DFT results

With r²SCAN+rVV10, we obtain for the reaction Na-O + NH3 → Na-NH2 + H-O of one molecule with one Na-O bond in Na2Si2O5 with an amorphous structure (at a representative 2.33 Å Na–O bond, with the attacked Na coordinated by 5 O, and the leaving O by 1 Si and 3 Na at 94°, 101° and 113° to that bond) (remark: a learned potential made the glass; other bonds change too) a zero-point correction to the energy of the molecule beside the bond before it reacts (relative to the free gas and the empty glass) of 0.14 eV.
Calculations on the reaction Si-N + CH3OH → Si-OCH3 + H-N of one molecule with one Si-N bond in Si2N2O with an amorphous structure (cleavage of one typical 1.69 Å bond between the attacked Si (bonded to 1 O, 3 N) and N (bonded to 3 Si, at 90° and 156° to the cleaved bond)) with r²SCAN+rVV10 (remark: a learned potential made the glass; other bonds change too) yield a zero-point correction to the energy of the molecule beside the bond before it reacts (relative to the free gas and the empty glass) of 0.17 eV.
With r²SCAN+rVV10, we obtain for the reaction Si-CH3 + HBr → Si-Br + CH4 of one molecule with one Si-CH3 bond in organosilicate glass (SiCOH) with one methyl group to each Si (modelled as Si22C22O33H66) (at one 1.84 Å bond picked for a low transition state, with the attacked Si bonded to 3 O and 1 C, and the leaving C to 3 H and 1 Si at angles of 111°, 111° and 112° to the bond) (remark: the glass is a bond-switching model) a zero-point correction to the energy of the molecule beside the bond before it reacts (relative to the free gas and the empty glass) of 0.05 eV, a zero-point correction to the transition-state energy (relative to the free gas and the empty glass) of 0.09 eV and a zero-point correction to the reaction energy (from the free gas and the empty glass, with the by-product removed to the gas) of 0.08 eV.
Calculations on the reaction Si-O + NH3 → Si-NH2 + H-O of one molecule with one Si-O bond in Zn2SiO4 with an amorphous structure (at one 1.65 Å bond selected for low product energy, attacked Si coordinated by 4 O, leaving O by 1 Si and 2 Zn, its other bonds at 119° and 123° to the breaking bond) with r²SCAN+rVV10 (remark: a learned potential made the glass; other bonds change too) yield a zero-point correction to the energy of the molecule beside the bond before it reacts (relative to the free gas and the empty glass) of 0.20 eV and a zero-point correction to the reaction energy (from the free gas and the empty glass) of 0.12 eV.
With r²SCAN+rVV10, we obtain for the reaction Si-O + H2 → Si-H + H-O of one molecule with one Si-O bond in amorphous Si4O5N2 (at one 1.63 Å bond picked as typical, with the attacked Si bonded to 2 O and 2 N, and the leaving O to 2 Si at an angle of 152° to the bond) (remark: a learned potential made the glass) a zero-point correction to the energy of the molecule beside the bond before it reacts (relative to the free gas and the empty glass) of 0.03 eV and a zero-point correction to the reaction energy (from the free gas and the empty glass) of 0.28 eV.
With r²SCAN+rVV10, we obtain for the reaction S-S + HBr → S-Br + H-S of one molecule with one S-S bond in amorphous GeS2 (at one 2.06 Å bond picked as typical, with the attacked S bonded to 1 S and 1 Ge, and the leaving S to 1 S and 1 Ge at an angle of 102° to the bond) (remark: a learned potential made the glass) a zero-point correction to the energy of the molecule beside the bond before it reacts (relative to the free gas and the empty glass) of 0.02 eV and a zero-point correction to the reaction energy (from the free gas and the empty glass) of 0.06 eV.
With r²SCAN+rVV10, we obtain for the reaction C-C + HBr → C-Br + H-C of one molecule with one C-C bond in hydrogenated amorphous carbon (a-C:H) with 36% H (modelled as C96H54) (at one 1.58 Å bond picked as typical, with the attacked C bonded to 2 H and 2 C, and the leaving C to 1 H and 3 C at angles of 101°, 106° and 113° to the bond) (remark: the glass is a bond-switching model) a zero-point correction to the energy of the molecule beside the bond before it reacts (relative to the free gas and the empty glass) of 0.06 eV and a zero-point correction to the reaction energy (from the free gas and the empty glass) of 0.15 eV.
Calculations on the reaction Hf-O + H2 → Hf-H + H-O of one molecule with one Hf-O bond in HfAl2O5 with an amorphous structure (site picked for a low product: 2.07 Å bond, attacked Hf coordinated by 7 O, leaving O coordinated by 2 Al and 1 Hf at 103°, 104° to the bond) with r²SCAN+rVV10 (remark: a learned potential made the glass) yield a zero-point correction to the energy of the molecule beside the bond before it reacts (relative to the free gas and the empty glass) of 0.15 eV.